Ti₅C₂N₃ (C2/m), +1% biaxial strain in the (001) plane / DFT-PBEsol / N(E) within ~0.2 eV of E_F 0.344 states/eV per atom / total energy per atom referenced to zero strain 3.349 meV per atom / half-trace of the in-plane stress tensor (compression negative) 6.271 GPa
PHF2 (P212121), -2.25% biaxial strain in the (001) plane / HSE06@PBE / calculated smallest valence-to-conduction band gap at the same k-point 4.056 eV
Al₄PtCoRh₂ (P4/mmm) / r2SCAN+rVV10 (remark: doubtful: it includes the strain energy of another functional's geometry) / formation energy -0.96 eV/atom
Ga3P2As (P3m1), +0.8% biaxial strain in the (0001) plane / LDA+SOC / orientationally averaged effective hole mass (harmonic average) 0.146 mₑ
TaWS2Se2 (P3m1), +0.75% uniaxial strain along [11-20] / PBE+D3(BJ) / mean transverse strain ε_trans -0.134 %
MoSeTe (R3m) / PBE+D3(BJ) / elastic stiffness coefficient c13 21.12 GPa / elastic stiffness coefficient c33 61.43 GPa / elastic stiffness coefficient c44 23.90 GPa / Poisson's ratio (Voigt–Reuss–Hill average) 0.217
GeSi4C5 (I-4), -3% uniaxial strain along [110], other dimensions held / DFT-PBEsol (remark: doubtful) / total energy per atom referenced to zero strain 14.89 meV per atom
rhombohedral germanium monotelluride, +0.75% biaxial strain in the (0001) plane / DFT-PBEsol / orientationally averaged effective hole mass (harmonic average) 0.145 mₑ / total energy per atom referenced to zero strain 0.870 meV per atom / half-trace of the in-plane stress tensor (compression negative) 0.727 GPa; vs observed: GeTe (R3m): hole mass = 0.3 m_e (2e+20 carriers per cm³, density-of-states)
SnSi₇ (R3), at 1.5 GPa / PET-OMat-S (machine-learned potential) / lowest ω_opt(Γ) (< 0 if imaginary) 79.81 cm^-1
Mn₂YHo₂Si₃ (Cmcm) / DFT-PBE / atomic volume 19.0 Å³/atom
PbCdCs₂I₆ (Fm3̄m) / DFT-HSE06 / calculated E_gap 1.76 eV
Ge₃Si₃N₈ (C2), -4.5% uniaxial strain along [001] / DFT-PBEsol / calculated E_gap 2.76 eV